Calculated properties

At the LDA level, a bilayer of BiTeCl (Te-Bi-Cl from the bottom) on BiTeCl (Cl-Bi-Te from the bottom) sliding from AcB CaB to AcB AbC stacking (stacking sequence read from the bottom up, capital letters denote anions) (remark: not checked against measurements) shows a C11 component of the monolayer's 2D stiffness tensor of 32.0 N/m and a C12 component of the monolayer's 2D stiffness tensor of 8.3 N/m.
According to r2SCAN+rVV10//rev-vdW-DF2, the dissociation of adsorbed CH₃CH₂CHCH₂ into adsorbed CH₃CHCHCH₂ and H on Ir(100) (remark: the same calculation in rev-vdW-DF2 missed its lab check) has a transition-state energy relative to the adsorbed reactant of 0.25 eV and a transition-state energy referenced to the vapour-phase reactant of -1.82 eV.
At the HSE06 on r2SCAN+rVV10 geometries level, (Sr, Nb)-codoped t-HfO₂ (P42/nmc) with dopants on 3.12% and 6.25% of cation sites, respectively (stress-free, Hf₂₉Nb₂SrO₆₄ SQS supercell, one configuration) (remark: not checked against measurements; the tetragonal cell is distorted, and is tetragonal only on average) shows an offset of the highest occupied level from that of the polar Pca2_1 phase, aligned at the anions of -0.09 eV and a conduction-band offset relative to the polar Pca21 phase (anion-aligned) of 0.20 eV.
At the BEEF-vdW on rescaled rev-vdW-DF2 geometries level, substitutional Ru on one Al site 2.9 Å below the Al-terminated NiAl(100) surface (remark: the same calculation in rev-vdW-DF2 missed its lab check on pure metals; the clean slab may be magnetic) shows an energy to replace one aluminum atom with ruthenium using the elemental solids as reservoirs of 1.35 eV.
At the optB88-vdW//rev-vdW-DF2 level, the surface reaction TiI₄* + SiI₃* → TiI₃* + SiI₄* on the mixed Si/Ti-terminated C54-TiSi₂(131) surface (axes a < b < c) (remark: the same calculation in rev-vdW-DF2 missed its lab check; only an estimate, as no saddle converged; a reactant or product has no intact minimum) shows an E_TS − E_IS, with the reactants adsorbed separately as the initial state of 1.10 eV.
At the HSE06 on r2SCAN geometries level, an O atom (bonded to 3 Ga and 1 Zn; 3.63 Å from the defect) at an O vacancy (charge 0; the missing O was bonded to 3 Ga; nearest metals Ga at 1.5 Å, Ga at 1.6 Å, Ga at 2.2 Å, Ga at 3.1 Å and Zn at 3.5 Å) in amorphous ternary oxide containing gallium and zinc in a mole ratio of 5 to 1 (remark: such values missed their lab check; a learned potential made the glass) shows an oxygen-17 quadrupolar coupling C_Q of -1.85 MHz.
At the RPBE//r2SCAN+rVV10 level, the reaction O-H* + (O)2TiCl2* → (O)3TiCl* + HCl (later ligand exchange; following O-H* + TiCl4 → O-TiCl3* + HCl and then O-H* + O-TiCl3* → (O)2TiCl2* + HCl; the grafted Ti is bonded to two O and one OH of the surface) on hydroxylated (0001) surface of α-Al₂O₃ with a bridging OH density of 15.3 nm⁻² (in-plane supercell area 1.37 nm²) (remark: not checked against measurements) shows a reaction energy with products at infinite separation of 0.46 eV.
According to ωB97M-V/SMD//B3LYP-D4 with 12 explicit outer waters, the aqueous protolytic equilibrium [Pt(C₃H₄N₂)(H₂O)₃]²⁺ ⇄ [Pt(C₃H₄N₂)(OH)(H₂O)₂]⁺ + H⁺ (ligand, in any protonation state: imidazole) (remark: this method missed its lab check; the method's mean absolute error on like measurements is 1.6 log units) has a negative base-10 logarithm of the acid dissociation constant at 25 °C of 0.8 and a ΔG°_rxn(25 °C) of 4.3 kJ mol⁻¹.
At the r2SCAN+rVV10//rev-vdW-DF2 level, the surface reaction HCN(a) → CH(a) + N(a) on the Si termination of tetragonal WSi₂(112) in the presence of 12.1 preadsorbed N atoms per nm² (slab cell with a surface area of 1.24 nm²) (remark: the same calculation in rev-vdW-DF2 missed its lab check on clean surfaces' barriers; the layer has a lower arrangement that the search missed; the barrier may be too high, as the path starts above the reactants' lowest state; the saddle has no imaginary mode on a rigid slab; the surface itself rearranges; counts from the reactant's rearranged layer; the top may be too high, as its layer is in a higher form than the reactant's; may include a further rebuilding of the surface; a lower path, on which other bonds change too, may exist; the barrier may be too low, as DFT didn't follow the whole path; any barrier to entering the layer is left out) shows a transition-state energy referenced to the vapour-phase reactant of -0.54 eV.
At the r²SCAN level, a Ga atom (bonded to 4 O; 3.67 Å from the defect) at interstitial H (charge +1; as a hydroxyl; nearest metals Ga at 2.4 Å, Ga at 2.7 Å, Ga at 3.1 Å, Ga at 3.3 Å and Ga at 3.3 Å) in amorphous Ga₂O₃ (a-Ga₂O₃) (remark: not checked against measurements; a learned potential made the glass; without the cell's charged background, about 0.2 eV higher per unit of positive charge; with the core hole its sign may differ) shows an initial-state Ga 1s core-level shift (CLS) from the mean Ga binding energy in the defect-free film of 0.28 eV and a Ga 1s binding energy shift in the initial-state approximation, relative to the same atom without the defect of 0.02 eV.
According to HSE06-D3(BJ)//r2SCAN+rVV10, the reaction O-H* + O-Zr(NMe2)3* → (O)2Zr(NMe2)2* + HNMe2 (later ligand exchange; following O-H* + Zr(NMe2)4 → O-Zr(NMe2)3* + HNMe2; the grafted Zr is bonded to two O of the surface) on hydroxylated monoclinic-phase HfO₂ (-111), OH site density 2.3 per nm² terminal plus 2.3 per nm² bridging (in-plane supercell area 1.31 nm²) (remark: r2SCAN+rVV10 missed its lab check on barriers; other bonds change too) has a reverse activation barrier measured from the adsorbed final state of 0.80 eV.
According to PBEsol ΔSCF on HSE06 geometries, an O atom (bonded to 3 Al at 1.72 to 1.82 Å; 2.3 Å from the defect's centre; 2.6 Å into the amorphous Al2O3 from the interface) at an O vacancy (charge 0; 4.2 Å into the amorphous Al2O3 from the interface) in a stack of a-ZrO₂ on a-Al₂O₃ (remark: atoms' shifts narrowly missed their lab check; one small model of the interface) has a defect-induced shift in the O 1s binding energy of the same atom of 0.02 eV, an initial-state part of the defect-induced O 1s BE shift (same atom, with vs. without the defect) of 0.26 eV and a final-state (screening) contribution to the O 1s binding energy shift relative to the same atom in the defect-free structure of -0.24 eV.
At the r2SCAN+rVV10 level, a single V adatom on bare Si(100), with buckled dimers (p(2×2)) (remark: this method missed its lab check on barriers; a lower route may have been missed; the adatom is metastable, as it's lower once it enters or rearranges the surface; it lies within the top layers, so is no ordinary adatom; assumes that the spin changes freely along the path; functionals disagree on its spin) shows a lowest-barrier direction's hop activation energy of 1.023 eV.
According to rev-vdW-DF2, the reaction HI* → H* + I* on Ru(0001) precovered with 3.1 Me-amd per nm² (1.59 nm² cell, Me-amd: N,N'-dimethylacetamidinate) (remark: this method missed its lab check on clean surfaces' barriers; any barrier to entering the layer is left out; the saddle is mainly another motion than the bond's breaking) has a transition-state energy referenced to the vapour-phase reactant of -0.08 eV.
At the GGA-PBEsol level, TiO₂ (titanium dioxide) (I4₁/amd) (anatase structure) shows an a of 3.770 angstrom and a length of lattice vector c of 9.553 angstrom.
At the transition-state theory on PBEsol with r2SCAN+rVV10's prefactor level, a single Cl adatom on Mg(0001) (remark: the same calculation in r2SCAN+rVV10 missed its lab check on barriers) shows a single-path hopping rate in the most favourable direction at 25 °C of 1.2e+10 s⁻¹, a single-path hopping rate in the most favourable direction at 100 °C of 3.6e+10 s⁻¹ and a single-path hopping rate in the most favourable direction at 250 °C of 1.2e+11 s⁻¹.
According to ωB97X-D3(BJ), the oxidative addition RhCl₃(g) + HBr(g) → RhHBrCl₃(g) (remark: a species has a lower, rearranged form) has a Hirshfeld charge on Rh in the product of 0.40 e.
According to RPBE//rev-vdW-DF2, the reaction HfCp2(NH)Cl* → HfCp2(NH)* + Cl* on Hf/N-terminated HfN(100) has a transition-state energy relative to the adsorbed reactant of 0.11 eV.
At the r2SCAN+rVV10 level, the band of the Hf-O stretch of OH bonded to Ga and Hf (mixed with the skeletal bend at Ga bonded to two C and two O; one mode per cell) at the reacting site after the step Hf-O-H* + GaMe3 → Hf-O-GaMe2* + CH4 (earlier: HfCl4 binds at O-H and loses Cl as HCl, then H2O replaces the grafted group's Cl with OH, releasing HCl (three times)) on α-cristobalite SiO2(101) with 4.9 single silanols per nm² (1.6 nm² cell) (remark: such values missed their lab check in r2SCAN+rVV10; the product may have lower forms) shows a harm. freq. of 552 cm^-1.
According to harmonic transition-state theory on optB88-vdW//rev-vdW-DF2, the reaction SiH₂I₂* → SiHI₂* + H* on Si-terminated IrSi(011) (axes b < a < c) precovered with 8.9 Cl per nm² (slab cell with a surface area of 1.57 nm²) (remark: the same calculation in rev-vdW-DF2 missed its lab check on clean surfaces' barriers; it may split as it lands; only an estimate, as no saddle converged) has a 200 °C forward rate constant, log10(k/s⁻¹) of 0.7, a 300 °C forward rate constant, log10(k/s⁻¹) of 2.6 and a 400 °C forward rate constant, log10(k/s⁻¹) of 4.0.
At the RPBE on rescaled r2SCAN geometries level, B bound to the Ta vacancy in Ta₂C (tantalum hemicarbide) (P-3m1) (1 C and 4 Ta around the boron atom) (remark: not checked against measurements) shows a binding energy of interstitial boron to the vacancy excluding ZPE (positive for attraction) of 1.16 eV and an energy released when the vacancy captures an interstitial B atom (positive if exothermic, with r²SCAN zero-point correction) of 1.20 eV.
According to HSE06 on r2SCAN geometries, the recoil ejection of Zn from the surface of bare (10-10) surface of wurtzite ZnO (kick 25° from the outward normal at a random open azimuth to the Zn atom with 3 Zn-O bonds to the surface, 0.34 Å below the highest atom, 1.34 nm² cell at 0 K) (remark: not checked against measurements) has an energy cost of removing a neutral zinc atom with all atomic positions fixed of 6.75 eV.
At the rev-vdW-DF2 level, the reaction Ta(CH3)(NH)Cl* → Ta(CH3)(NH)* + Cl* on N-terminated ε-TaN(10-11) (remark: this method missed its lab check; an earlier saddle may be higher) shows a transition-state energy relative to the adsorbed reactant of 0.87 eV.
At the r2SCAN+rVV10 level, the reaction N-AlMeCl* + H → N-AlCl* + CH4 (ligand's removal by a hydrogen atom; following N-H* + AlMe2Cl → N-AlMeCl* + CH4; the grafted Al is bonded to one N and one NH2 of the surface) on AlN(10-10), with one NH2 on each top Al and one H on each top N (0.93 nm² cell) shows a saddle-point distance R(H···C) of the bond formed in the reaction of 1.54 angstrom, a saddle-point distance R(Al···C) of the bond broken in the reaction of 2.26 angstrom and a lower bound on the imaginary frequency of the transition state of 1181 cm^-1.
At the r2SCAN+rVV10 level, layered hexagonal (held flat) ZnS with Ca on 16.7% of the cation sites (stress-free, one quasi-random Zn40Ca8S48 cell) shows a crystal volume per cation-sublattice site of 41.21 Å3 and a c/a of 1.413.
At the HSE level, P-vacancy defect near the interface of a pseudomorphically strained In₀.₅Ga₀.₅P epilayer on GaAs(001) (In₀.₅Ga₀.₅P side of interface 1, d = 6.3 Å, NN = 2 Ga + 2 In) (remark: one site in one model; one charge is only metastable; includes a wider rearrangement of the stack; this method missed its lab check) shows an E_t − E_v (-1/-3), GaAs of 1.34 eV, a (-1/-3) charge transition level below the CBM of GaAs of -0.09 eV, an E_t − E_v (-1/-3), In₀.₅Ga₀.₅P of 1.69 eV, a (-1/-3) charge transition level below the CBM of In₀.₅Ga₀.₅P of 0.06 eV, an E_t − E_v (-2/-3), GaAs of 1.33 eV and a (-2/-3) charge transition level below the CBM of GaAs of -0.08 eV.
According to r²SCAN, Co migration along the coincidence-lattice interface of Cu(111) with Si-terminated 3C-SiC(111) (13:9 coincidence cell, rotation angle 13.9°, SiC strained by -1.4% and -1.4%) (remark: this method missed its lab check; an idealized interface) has an energy difference between substitutional Co and the most stable state of Co there of 0.00 eV, an energy difference between the substitutional Co–vacancy pair on Cu sites and the most stable state of Co there of 0.97 eV and an energy of the Co interstitial/interstitialcy relative to the lowest-energy Co configuration there of 1.73 eV.
At the rev-vdW-DF2//r2SCAN+rVV10 level, the ligand transfer F* + SiCl2(CH3)2 → Cl* + SiFCl(CH3)2, which hands Cl to the added Zn atom (originally bonded to 5 F) on ZnF2(110) with one added ZnF2 unit (1.65 nm² cell) (remark: r2SCAN+rVV10 missed its lab check on barriers) shows a forward activation barrier starting from the adsorbed reactant of 0.24 eV, a transition-state energy vs. reactants at infinite separation of -0.70 eV and a reverse reaction barrier with the products still adsorbed of 0.96 eV.
According to PBEsol on HSE06 geometries, a pair made of a H interstitial and a P dopant on a Si site (Hᵢ–P_Si) in HfSiO₄ (hafnium silicate) (I4₁/amd) (charge -1, spin 1/2, about C1 symmetry, nucleus: O with 1 Si at 1.63 Å and 2 Hf at 2.12 to 2.27 Å, 3.17 Å from the atom with the most spin) (remark: this charge is never the stable one; the sign means little, as η is near 1) has an oxygen-17 quadrupole coupling constant (QCC) of -2.45 MHz.
According to r2SCAN with half a core hole, an O atom (of a hydroxyl; neighbours Ga at 2.01 Å (which has 5 O), In at 2.18 Å (6 O), In at 2.38 Å (6 O); H at 0.972 Å; 0.97 Å from the defect) at interstitial H (charge +1; as a hydroxyl; nearest metals Ga at 2.5 Å, In at 2.6 Å, In at 2.8 Å, In at 2.8 Å and In at 3.1 Å) in amorphous phase of In-Ga-Zn-O with 2:3:1 cation stoichiometry (remark: such values missed their lab check; a learned potential made the glass) has a shift in the O K-edge absorption threshold with respect to the same atom without the defect of 2.48 eV and an E_centroid(with defect) − E_centroid(without defect) for the same atom's O K-edge absorption of 1.29 eV.
At the r²SCAN level, a Ga dangling bond (backed by three N) with Si in place of the Ga near the interface of HfO2 on GaN(0001) (0.7 Å into the GaN from interface 1, the Ga face, (0001), of GaN against HfO2) (remark: one site in one model; shallow levels aren't counted) shows a stable charge state at the VBM of GaN of 2 e and a stable charge state for the Fermi level at the GaN conduction band minimum of 0.00 e.
At the HSE06-D3(BJ)//r2SCAN+rVV10 level, the etch step (*N)3SiF + HCl(g) → (*N)2SiClF + *NH (HCl breaking the Si-N back bond) on β-Si₃N₄(10-10) slab capped with 4.5 NH₂/nm² and 4.5 NH/nm² (A_cell = 1.32 nm²) (remark: r2SCAN+rVV10 missed its lab check on barriers; a higher saddle may lie on the way; a proton is already shared or passed in the adsorbed state) shows an E(TS) − E(adsorbed reactants) of 2.24 eV.